{"compound": "In2SeS", "system": "sheet, bilayer, 0° twist, Se atop S", "method": "LDA", "remark": "doubtful", "electron affinity [eV]": 5.17}
{"compound": "GeSb2Se4", "system": "sheet", "method": "rev-vdW-DF2", "remark": "doubtful", "electron affinity [eV]": 4.98}
{"compound": "thallium oxide (Tl2O)", "system": "sheet, bilayer, 0° twist, Tl atop O", "method": "PBEsol+D3(BJ)", "electron affinity [eV]": 4.16}
{"compound": "gallium telluride (GaTe)", "system": "sheet, bilayer, one layer rotated by 180°, Te at the hollow site", "method": "r2SCAN+rVV10", "electron affinity [eV]": 3.91}
{"compound": "InGaSeTe", "system": "sheet, bilayer, one layer rotated by 180°, Se at the hollow site", "method": "PBE+D4", "remark": "doubtful", "electron affinity [eV]": 3.77}
{"compound": "GeC", "system": "sheet", "method": "SCAN", "electron affinity [eV]": 2.77}
{"compound": "Ga2SeS", "system": "sheet", "method": "LDA", "remark": "doubtful", "electron affinity [eV]": 3.92}
{"compound": "cadmium iodide (CdI2)", "system": "sheet", "method": "revPBE+D3(BJ)+SOC", "electron affinity [eV]": 3.67}
{"compound": "MoSTe", "system": "sheet, two layers, turned 180°, S over Mo", "method": "LDA", "remark": "doubtful", "electron affinity [eV]": 3.54}
{"compound": "molybdenum telluride (MoTe2)", "system": "sheet", "method": "r2SCAN+rVV10", "electron affinity [eV]": 3.73}
{"compound": "lead mercury telluride (PbHgTe2)", "system": "sheet, double layer, interlayer rotation 180°, Te–Te eclipsed across the interface", "method": "r2SCAN+D3(BJ)", "remark": "doubtful", "electron affinity [eV]": 4.69}
{"compound": "copper iodide (CuI)", "system": "sheet, bilayer, one layer rotated by 180°, I at the hollow site", "method": "revPBE+D3(BJ)", "electron affinity [eV]": 2.67}
{"compound": "tungsten sulfide (WS2)", "system": "sheet", "method": "LAK", "electron affinity [eV]": 3.75}
{"compound": "BiSbSeTe2", "system": "sheet", "method": "r2SCAN+rVV10", "remark": "doubtful", "electron affinity [eV]": 4.37}
{"compound": "gallium sulfide (GaS)", "system": "sheet, parallel bilayer, S-on-S stacking", "method": "HSE06@PBE", "electron affinity [eV]": 3.61}
{"compound": "cadmium fluoride (CdF2)", "system": "sheet, double layer, interlayer rotation 180°, F–F eclipsed across the interface", "method": "PBE+D3(BJ)", "electron affinity [eV]": 5.23}
{"compound": "BiSbTe3", "system": "sheet, two layers, turned 180°, Te over a deeper Te", "method": "HSE06@PBE", "electron affinity [eV]": 4.12}
{"compound": "BP", "system": "sheet", "method": "HSE06", "electron affinity [eV]": 4.07}
{"compound": "GeSSe", "system": "sheet", "method": "PBE+D3(BJ)", "remark": "doubtful", "electron affinity [eV]": 5.86}
{"compound": "Ge2SbBiSe5", "system": "sheet", "method": "RPBE", "remark": "doubtful", "electron affinity [eV]": 4.28}
{"compound": "Zn2PBr", "system": "sheet, two layers, parallel, Br over Zn", "method": "RPBE", "remark": "doubtful", "electron affinity [eV]": 3.79}
{"compound": "indium gallium sulfide (InGaS2)", "system": "sheet, two monolayers stacked with a 180° twist, sulfur above gallium", "method": "HSE06+D3(BJ)", "remark": "doubtful", "electron affinity [eV]": 3.94}
{"compound": "In2TeSe", "system": "sheet", "method": "PBE+D3(BJ)", "remark": "doubtful", "electron affinity [eV]": 4.12}
{"compound": "hafnium selenide (HfSe2)", "system": "sheet, two monolayers stacked with a 180° twist, selenium above deeper-lying selenium", "method": "r2SCAN", "remark": "doubtful", "electron affinity [eV]": 4.98}